Within a collision-limit estimate on PBE0-D3(BJ), the gas-phase reaction [Zr(NHMe)4]2 → 2 Zr(NHMe)4 (remark: not checked against measurements) is found to have a log10 of an upper bound on the high-pressure rate constant in s⁻¹ at 200 °C of 6.3, a log10 of an upper bound on the high-pressure rate constant in s⁻¹ at 300 °C of 9.0 and a log10 of an upper bound on the high-pressure rate constant in s⁻¹ at 400 °C of 10.9.
The reaction Mo(CO)6 → Mo(CO)5* + CO at a full inhibitor layer of ethanethiol (bound by EtSH + OH* → C2H5S* + H2O; 4.5 per nm²) on amorphous Al2O3 with 7.2 OH per nm² (1.11 nm² cell) was studied in optB88-vdW//r2SCAN+rVV10 (remark: not checked against measurements; one patch of a glass that a learned potential made; the slab has a lower form), where its reaction energy with the products still adsorbed, referenced to the separated reactants equals 1.82 eV and its overall energy change of reaction from isolated reactants to isolated products equals 1.82 eV.
C on Si's site next to interstitial K in α-quartz SiO2 (space group P3221) (charge 0, C1 symmetry, local vibrational mode: the 3rd highest of 3, in a phonon gap) was studied in HSE06 at r2SCAN's lattice (remark: its lab check passed, but had no case like this; may lie within the host's longitudinal optical band), where its harmonic vibrational wavenumber equals 896 cm⁻¹.
Dichlorobis(cyclopentadienyl)hafnium adsorbed on amorphous TiO2 with 4.1 OH per nm² (1.46 nm² cell) was studied in r2SCAN+rVV10 (remark: not checked against measurements; one patch of a glass that a learned potential made), where its molecular ΔE<sub>ads</sub> (negative for binding) equals -1.42 eV.
Within ωB97M-V without VV10//ωB97X-D3(BJ), gaseous SnMe3(OSiH3) (name: trimethyl(siloxo)tin) (remark: not checked against measurements) is found to have a mean static electronic polarisability of 15.8 Å³.
gaseous [Ca(acac)2]2 (acac: acetylacetonato) was studied in PBE0-D3(BJ), where its d<sub>min</sub>(Ca-O), central atom to ligand equals 2.248 angstrom, its longest Ca-O bond length, centre to ligand equals 2.435 angstrom, its intrinsic atomic orbital partial charge on the central calcium equals 1.77 e, its QTAIM charge on the central Ca equals 1.66 e and its d(M···M), M = central atom equals 3.345 angstrom.
gaseous H2S2 (name: disulfane) was studied in B2GP-PLYP-D3(BJ)//ωB97X-D3(BJ), where its vertical IP equals 9.96 eV, its adiabatic IE equals 8.90 eV and its adiabatic EA equals 0.71 eV.
gaseous WCl5I was studied in PBE0-D3(BJ), where its coordination bond length W-Cl, central atom to ligand equals 2.284 angstrom, its coordination bond length W-I, central atom to ligand equals 2.664 angstrom, its intrinsic atomic orbital partial charge on the central tungsten equals 1.25 e and its QTAIM charge on the central W equals 2.46 e.
the gas-phase reaction Ti(iPr)(NMe2)3 → TiH(NMe2)3 + propene was studied in CCSD(T)//PBE0-D3(BJ) (remark: not checked against measurements), where its ΔH<sub>rxn</sub> at 298 K equals 103.3 kJ mol⁻¹.
CoAl(110) slab with Al/Co termination and a CH<sub>2</sub>CHCH<sub>2</sub> adsorbate layer (surface cell area 0.91 nm²) was studied in rev-vdW-DF2 (remark: not checked against measurements; lies above a mixture of thinner and denser layers in rev-vdW-DF2), where its average formation energy per adsorbate with respect to CH<sub>4</sub> and H<sub>2</sub> gases, 5.5 adsorbates/nm² equals 2.70 eV.
Within DD-r2SCAN, lead replacing silicon in β-Si<sub>3</sub>N<sub>4</sub> (net magnetization 1 μB (q = -1), 0 μB (q = -2)) (remark: one charge is never the lowest (negative U); it has rearranged away from the named sites; one vibration describes it poorly; such values missed their lab check) is found to have a mean number of phonons emitted (Huang–Rhys factor) on relaxing in charge state -1 from the charge -2 geometry of 52, an effective phonon frequency ħΩ for charge state -1 in the -1/-2 configuration coordinate diagram of 20 meV, a mean number of phonons emitted (Huang–Rhys factor) on relaxing in charge state -2 from the charge -1 geometry of 180, an effective phonon frequency ħΩ for charge state -2 in the -1/-2 configuration coordinate diagram of 15 meV and a photoluminescence linewidth at 0 K for recombination of a valence-band hole with the defect in charge state -2 of 0.40 eV.
a Si dangling bond (backed by three O) with added Cl near the interface of SiO2 on Si(001) (d<sub>int</sub> = 3.1 Å (in a-SiO<sub>2</sub>, from interface #1)) was studied in r2SCAN meta-GGA (remark: one site in one model; shallow levels aren't counted; a lower structure may be missing), where its stable charge state throughout the Si band gap equals 0.00 e.
perovskite (SrTiO<sub>3</sub>)_4 containing 3 substitutional Ba at Sr positions (lowest arrangement found, (001) film at -3% biaxial strain, space group P4mm, pseudocubic axes a ≤ b, single domain at 0 K and fixed strain) was studied in DFT (PBEsol) (remark: the same calculation in r2SCAN+rVV10 missed its lab check; for one orientation of the dopants; the cell is polar, so this may be a frozen ferroelectric's response; r2SCAN+rVV10 missed a lab check of how strain shifts anatase's soft mode; omits the quantum motion that keeps real SrTiO3 non-polar), where its induced out-of-plane polarisation at a field of 1 MV/cm, in the softer sense equals 1.95 μC cm⁻² and its electrostatic energy density stored at 1 MV/cm in the dielectrically softer direction along the film normal equals 0.99 J/cm³.
A vacancy of O next to a vacancy of Zn in InGaZnO4 (space group P2/m) (with its cations ordered, on the O site with 2 Ga + 2 Zn neighbours at a mean 1.99 Å, net spin 1 μB at charge +1 and 0 μB at charge 0) was studied in DD-r2SCAN (remark: one charge is never the lowest (negative U); the carrier changes its orbital on the way; from an extrapolated curve; such barriers missed their lab check, and real ones can be far lower), where its classical hole capture barrier at charge 0 from the configuration coordinate diagram equals 0.01 eV.
The reaction HfCl4 → HfCl3* + Cl* at a full inhibitor layer of butanethiol (bound by BuSH → C4H9S* + ½ H2; 6.1 per nm²), less one molecule per cell, on clean Co(0001) (1.47 nm² supercell) was studied in rev-vdW-DF2//r2SCAN+rVV10 (remark: not checked against measurements; from a constrained structure, not a true saddle; the top may be a constrained point on the way into the layer), where its apparent barrier (transition state vs. separated reactants) equals 0.73 eV and its ΔE<sub>TS</sub>, inhibited minus uninhibited surface, each at its best site equals 2.47 eV.
Within harmonic transition-state theory on rev-vdW-DF2, the reaction Ru(cymene)(chd)* → Ru(cyclo[CH2CHCHCHCHCH])(cymene)* + H* on Ru(0001) precovered with 3.8 NH per nm² (1.59 nm² cell, chd: 1,3-cyclohexadiene, cymene: p-cymene) (remark: this method missed its lab check on clean surfaces' barriers; may be too fast, as any rise to the separated fragments isn't counted) is found to have a log10 of the forward rate coefficient in s⁻¹ at 200 °C of 5.7, a log10 of the forward rate coefficient in s⁻¹ at 300 °C of 7.0 and a log10 of the forward rate coefficient in s⁻¹ at 400 °C of 7.9.